First-principles data

r2SCAN, with the LDA for the positron predicts that CsZr18Se4S12 (space group Cmmm, #65) has a defect-free positron lifetime τ_bulk of 304 ps.

r2SCAN, with the LDA for the positron predicts that Cs2NaCeF6 elpasolite has a defect-free positron lifetime τ_bulk of 192 ps.